LDA run on monoclinic Ge2 Ni3 Pd1 Si2 (space group Pm), +2.4% (100) biaxial strain finished: cell volume per atom = 13.3 Å3/atom
PBE run on EuGa3Al (space group I4mm) finished: unit-cell edge length a = 4.432 angstrom, unit-cell parameter c = 10.64 angstrom, calculated density = 6.163 g cm⁻³, average nearest-neighbor distance ⟨dNN⟩ = 2.716 angstrom, minimum first-shell distance around Al = 2.500 angstrom, d_max from Al to its first coordination shell = 2.615 angstrom
r2SCAN+rVV10 run on hexagonal Al1 Bi1 O3 (space group P63/mmc), lattice fixed to that of LuAlO3 finished: orientationally averaged effective hole mass (harmonic average) = 1.199 m0
PBE run on cubic Fe1 Ni4 Se8 Y1 (space group F-43m), pressurized to 1.5 GPa finished: average DOS within approximately ±0.4 eV of the Fermi level = 0.610 states/eV per atom, DOS spin polarization near EF = 31.39 %, highest spin moment of any atom = 2.820 μ_B
PBE+D3(BJ) run on trigonal ordered MoS1.5Te0.5 (space group P3m1), -3% (0001) biaxial strain finished: cell volume per atom = 17.9 Å3/atom
PBEsol run on rhombohedral Cu3 Ni3 Sn2 (space group R3m), pressurized to 20 GPa finished: average DOS within approximately ±0.2 eV of the Fermi level = 0.406 states/eV per atom
PBE run on monoclinic ordered GaP0.875Sb0.125 (space group Cm) finished: cell volume per atom = 21.9 Å3/atom
rSCAN run on rhombohedral C1 N1 Ta1 Zr1 (space group R3m) finished: average DOS within approximately ±0.2 eV of the Fermi level = 0.285 states/eV per atom, mean Fermi velocity ⟨vF⟩ = 7.836 10⁵ m/s